Computed values

- K2SnSe3 (space group P-1), (001) surface: r²SCAN+rVV10 surface energy 0.27 J/m²
- melilite-type Na$_{2}$LiBe$_{2}$F$_{7}$(111) slab: r²SCAN surface energy 0.48 J/m²
- LaMg$_{2}$Bi$_{2}$ (space group P$\bar{3}$m1): optB86b-vdW volume 30.7 Å³ per atom
- SrCoRuO$_{5}$ (space group P2$_{1}$/c), temperature: 300: Boltzmann equation in r²SCAN+U (remark: without scattering by spins) mean lattice thermal conductivity in r2SCAN+U at 300 K 4.61 W/(m K), lattice thermal conductivity in its worst direction at 300 K by the Boltzmann equation in r2SCAN+U 2.11 W/(m K), ratio of the best direction's lattice thermal conductivity to the worst's at 300 K by the Boltzmann equation in r2SCAN+U 3.06
- AgCu2SbTe4 (space group I-42m), (110) surface: r²SCAN+rVV10 surface energy 0.40 J/m²
- FePt$_{2}$ (space group I4/mmm): r²SCAN formation energy -0.31 eV per atom
- CaRu$_{2}$O$_{6}$ (space group P$\bar{3}$1m): r²SCAN bulk modulus 111 GPa
- MgGa$_{2}$SnN$_{4}$ (space group Pmn2$_{1}$): r²SCAN formation energy -0.55 eV per atom
- TiV$_{3}$C$_{4}$ (space group I4/mmm): r²SCAN density 5.62 g/cm³, energy above competing phases 62 meV/atom, cohesive energy 6.78 eV/atom, states at Fermi level 0.50 per eV per atom
- Ti$_{4}$CN$_{3}$ (space group R$\bar{3}$m): G0W0@r²SCAN lifetime of electrons at 2 eV by G0W0 3.6 fs, inelastic mean free path of electrons at 2 eV by G0W0 0.8 nm, inelastic mean free path of electrons at 5 eV by G0W0 0.3 nm, lifetime of holes at 2 eV by G0W0 10.8 fs, inelastic mean free path of holes at 2 eV by G0W0 6.1 nm
- Nb$_{2}$CAs MAX phase: r²SCAN shear modulus 130 GPa, Young's modulus 325 GPa
- GaSn$_{2}$Bi (space group I$\bar{4}$2d): DFT-LDA computed band gap 0.00 eV
- ZrRuCu (space group Cmcm): r²SCAN formation energy -0.27 eV per atom
- Sc3Cu4Si4 (space group Immm): GGA-PBEsol shear modulus 89 GPa, Young's modulus 217 GPa
- CsTbBeSe$_{3}$ (space group Cmcm): r²SCAN density 5.04 g/cm³, energy above competing phases 12 meV/atom
- CsI2F (space group P4/mmm), (100) surface: r²SCAN+rVV10 surface energy 0.21 J/m²